crystal; symmetry; system; functional; result
YScIn2N4; I-4m2; +4.5% biaxial strain in the (001) plane, other dimensions held; SevenNet-l3i5 (machine-learned potential); "strain energy 50.50 meV atom⁻¹; avg. in-plane stress (+ = tension) 11.99 GPa"
ordered In0.75Al0.25As; #160; uniaxial strain ε = +2.4% along [11-20]; r²SCAN; "strain energy 3.961 meV atom⁻¹; uniaxial stress (+ tensile, − compressive) 1.938 GPa"
tetragonal AgGaS2; -; -4.5% biaxial (001) strain at constant perpendicular cell length; PBEsol; "strain energy 47.71 meV atom⁻¹; avg. in-plane stress (+ = tension) -9.017 GPa"
GaAlB2P4; #6; -2.4% (100) biaxial strain; PBEsol; "strain energy 15.80 meV atom⁻¹; avg. in-plane stress (+ = tension) -6.881 GPa"
4H-ZnS; #186; uniaxial strain ∥ [11-20]: +2%, transverse dimensions constant; PET-MAD-S 1.6 (machine-learned potential); "strain energy 2.792 meV atom⁻¹; uniaxial stress (+ tensile, − compressive) 2.312 GPa"
Si-III; -; uniaxial strain ε = +1.5% along [001]; TPSS; "strain energy 2.188 meV atom⁻¹; uniaxial stress (+ tensile, − compressive) 2.531 GPa"
scheelite-type LuVO4; -; under +3% shear between [100] and [001]; PET-OMat-S (machine-learned potential); "strain energy 1.698 meV atom⁻¹; shear stress τ 1.578 GPa"
Ga5AlP2As4; #146; uniaxial strain ∥ [1-100]: +3.6%, transverse dimensions constant; PBEsol; "strain energy 11.52 meV atom⁻¹; uniaxial stress (+ tensile, − compressive) 4.546 GPa"
Hf2MoSiC4; #156; uniaxial strain ∥ [1-100]: +2.25%, transverse dimensions constant; PET-OMAD-S (machine-learned potential); "strain energy 5.228 meV atom⁻¹; uniaxial stress (+ tensile, − compressive) 5.378 GPa"
In5GaP4Sb2; #21; uniaxial strain ε = +0.5% along [010]; LDA; "strain energy 0.116 meV atom⁻¹; uniaxial stress (+ tensile, − compressive) 0.259 GPa"
LaPtI; #164; +2.25% (0001) biaxial strain; r2SCAN+D3(BJ); "strain energy 7.052 meV atom⁻¹; avg. in-plane stress (+ = tension) 1.576 GPa"
GeSi2; #156; uniaxial strain ε = -2.4% along [0001]; PBEsol; "strain energy 6.391 meV atom⁻¹; uniaxial stress (+ tensile, − compressive) -4.095 GPa"